Computed values

* tantalum nitride (Fm-3m), free-standing 0.42 nm diameter [110] nanowire, 4-atom Ta2N2 repeat unit, axial transport at 300 K: RPBE on rescaled r²SCAN geometries (remark: not checked against measurements; another spin state competes) ballistic conductance Gb 2.05 G₀, ballistic conductance per unit cross-sectional area 1.14 ×10¹⁵ S/m², ratio of ballistic conductance per cross-sectional area to that of the bulk 0.707, conductivity ratio σ/σ_bulk assuming equal, constant relaxation times 0.477, percentage of ballistic conductance carried by majority-spin electrons 71 %
* gaseous Hf(NMe2)3(OAc), name: (acetato)tris(dimethylamido)hafnium: binary-encounter-Bethe (BEB) theory on G0W0 levels//ωB97X-D3(BJ) (remark: not checked against measurements) total electron ionization cross section at 50 eV 36.9 Å², total electron ionization cross section at 70 eV 39.3 Å², total electron ionization cross section at 100 eV 38.4 Å², total electron ionization cross section at 200 eV 30.7 Å², total electron ionization cross section at 500 eV 18.1 Å², total electron ionization cross section at 1000 eV 11.0 Å²
* α-In2Se3-type Ga2SSe2 monolayer ordered Se-Ga-S-Ga-Se upward, geometry optimized from a polar guess, CN 4 metal at the bottom and CN 6 metal at the top: DFT-PBEsol (remark: not checked against measurements) lattice constant 3.726 Å, distance between the top and bottom atomic planes 6.10 Å, Δz of the middle anion above the metals' average 0.357 Å, OOP 2D polarization (positive when pointing up) -11.48 pC/m, electrostatic potential offset of the upper vacuum from the lower vacuum -1.296 V
* pristine platinum (111) substrate, O atom (in O2; bonded to O, and to Pt of the surface) of reacted O3 (split into O2 (on Pt) and O (on Pt)), adsorbed at an areal density of 0.94/nm²: RPBE ΔSCF on r²SCAN+rVV10 geometries (remark: not checked against measurements; other products may be lower) O 1s XPS BE shift (ref. O bonded to O in O3 gas, adsorbate-free surface WF added) -5.38 eV
* bare Ir(111), band of the symmetric Mo-F stretch of F bonded to Ir and Mo (mixed with the Ir-Mo stretch of Mo bonded to five F and Ir; skeletal bend at Mo bonded to five F and Ir; the lower in wavenumber of 2 such; one mode per cell) at the reacting site after the step MoF6 → MoF5* + F*, 1.0 nm² cell: rev-vdW-DF2 (remark: not checked against measurements; the product may have lower forms) surface-normal component of the infrared intensity per cell 9.7 km/mol
* gaseous CrCp(NH2)⁻, anion of: amido(cyclopentadienyl)chromium: ωB97M-V//ωB97X-D3(BJ) 2S+1 (ground state) 6
* monoclinic hafnium oxide (P21/c), (S_{O} + Sn_{Hf}) complex, charge -2, on the O site with 3 Hf at 2.04 to 2.14 Å, atom: Sn with 6 O at 2.15 to 2.69 Å and 1 S at 2.65 Å, part of the defect: DFT-r2SCAN ground-state partial charge on tin from Bader analysis 1.49 e
* dissociation of adsorbed HCOOH into adsorbed CHOH and O on Rh(111) with 1.3 preadsorbed Cp ligands per nm², supercell area of 1.57 nm²: harmonic transition-state theory on r²SCAN+rVV10//rev-vdW-DF2 (remark: the same calculation in rev-vdW-DF2 missed its lab check on clean surfaces' barriers; any barrier to entering the layer is left out; the slab's lower magnetic state isn't used) log10 of the reactive sticking coefficient at 300 °C, neglecting site blocking by the layer -5.1
* SiO2(101) (α-cristobalite, single SiOH: 4.9 nm⁻²), O atom (in C6H18N3O3Zr; bonded to 2 O; accepting an H bond from O) of the adsorbed product of the step O-Zr(NMe2)3* + O3 → O-Zr(NMe2)2(NMeCH2-OOOH)* (earlier: Zr(NMe2)4 binds at O-H and loses NMe2 as HNMe2), adsorbed at an areal density of 0.61/nm²: HSE06 ΔSCF on r²SCAN+rVV10 geometries (remark: its lab check passed, but had no case like this; the product may have lower forms; less sure, as electrons probably drifted into a level that the hole pulls down) EB(O 1s) (adsorbate-free surface E_vac = 0, calibrated to one experimental line) 540.83 eV, O 1s CLS relative to the substrate component 2.88 eV
* β-gallium oxide, point defect Mn_{Ga}, octahedrally coordinated Ga site, +1 charge state, spin with 3 unpaired electrons, without carrier scattering, averaged over crystal directions: HSE06 (partly with r²SCAN force constants) + T-matrix and Boltzmann transport (remark: the same calculation in r2SCAN missed its lab check on dopants that give free carriers; the defect's scattering is probably a little low; leaves out scattering by the defect's spin or reorientation) threshold defect concentration (10% decrease in lattice thermal conductivity κ_lat, 300 K) 2.6e+20 per cm³
* the reaction N(CH3)2* → CH3NCH2* + H* on Al-terminated NiAl(100): optB88-vdW//rev-vdW-DF2 (remark: not checked against measurements) reaction energy for separately adsorbed reactants and products -0.57 eV
* Na interstitial near the SiO2/Si3N4 interface, d = 4.4 Å from interface 2 into a-Si3N4, bonding: 4 N (q = +1), 4 N (q = -1): HISS (remark: one site in one model; shallow levels aren't counted) stable charge state at the VBM of amorphous Si3N4 1 e, stable charge state with the Fermi level at the conduction band minimum of a-Si3N4 -1 e